First-principles data

DFT-PBEsol predicts that LaZnSi<sub>2</sub> (P2<sub>1</sub>/m) has an average distance from the Si site to its first coordination shell of 2.446 Å.

DFT-r2SCAN gives VAu<sub>2</sub> (C2/m) a lattice parameter a of 4.834 Å, a lattice constant b of 8.477 Å, a crystal density of 15.27 g cm⁻³, a ⟨d<sub>NN</sub>⟩ of 2.593 Å and a lattice angle β of the conventional cell of 104.3 degrees.

DFT-r2SCAN predicts that V<sub>5</sub>MoFe<sub>4</sub> (P4/mmm) (remark: doubtful) has a minimum optical phonon frequency ω<sub>min</sub> at the Γ point (imaginary modes negative) of 71.86 cm^-1.

DFT-PBEsol predicts that Gd<sub>9</sub>ZnGa<sub>2</sub> (Cmmm) has a net spin moment of 5.60 Bohr magnetons per atom.

PET-OMat-S (machine-learned potential) gives UCuSb<sub>2</sub> (P4/nmm) a ΔH<sub>f</sub> of -0.22 eV per atom.

TM predicts that SrSnS<sub>3</sub> (Pm-3m) has an electronic density of states near the Fermi level (within about 0.2 eV) of 0.402 states/eV per atom.

Stillinger-Weber (force field) predicts that Cd<sub>2</sub>Zn<sub>3</sub>Se<sub>3</sub>Te<sub>2</sub> (R3m) has a minimum optical phonon frequency ω<sub>min</sub> at the Γ point (imaginary modes negative) of 34.53 cm^-1.

DFT-r2SCAN gives Y<sub>3</sub>IrAl<sub>3</sub>SnGe (P-6) (+0.75% uniaxial deformation along [11-20]) an avg. transverse strain ε<sub>T</sub> of -0.169 %.

DFT-r2SCAN predicts that W3Pb (Pm-3n) (+1.5% biaxial strain in the (111) plane, other dimensions held) has a reflectance R at λ = 589 nm of 55.41 %, a refractive index at 589 nm of 4.615, an imaginary part of the refractive index at 589 nm of 3.142, a refractive index at 193 nm of 2.069 and an imaginary part of the refractive index at 193 nm of 2.295.

PET-MAD-S 1.6 (machine-learned potential) gives CsHgAlF<sub>6</sub> (P312) a compression modulus of 34 GPa.

DFT-r2SCAN gives Cr<sub>2</sub>TaHfC<sub>4</sub> (P2/m) (remark: not the ground state) a net spin moment of 0.55 Bohr magnetons per atom.

HSE12s gives Hf<sub>2</sub>Sn<sub>3</sub>S<sub>4</sub>Se<sub>6</sub> (P3m1) a calculated lowest direct bandgap of 1.737 eV.

DFT-HSE06 predicts that Pb<sub>4</sub>Mg<sub>2</sub>Se<sub>5</sub>Te (P-3m1) (with the lattice vectors of Pb<sub>4</sub>Cd<sub>2</sub>Se<sub>5</sub>Te) has a C33 of 79.70 GPa, a C44 of 34.34 GPa, a Hill-averaged Poisson ratio of 0.264, a polycrystalline P-wave velocity of 3.467 km/s, a v<sub>t</sub> (polycrystal) of 1.964 km/s and a Debye temperature from elastic constants of 214.2 K.

DFT-PBEsol gives Sc3CoAg2 (P4/mmm) a net spin moment of 0.07 Bohr magnetons per atom.

PBEsol+DMFT predicts that SrCuMn<sub>2</sub>F<sub>8</sub> (Cmmm) (with the lattice vectors of SrCuFe<sub>2</sub>F<sub>8</sub>) has a largest paramagnetic-state d-shell local moment at long times of 4.903 μ_B and an instantaneous d-shell moment (maximum over sites) of 4.912 μ_B.

DFT-r2SCAN predicts that ZrNiGe (Pnma) (uniaxial ε_[100] = +3%, ε<sub>⊥</sub> = 0) has a ⟨d<sub>NN</sub>⟩ of 2.538 Å, a minimum distance from Ni to its nearest neighbors of 2.416 Å and a longest Ni bond length in the first coordination shell of 3.195 Å.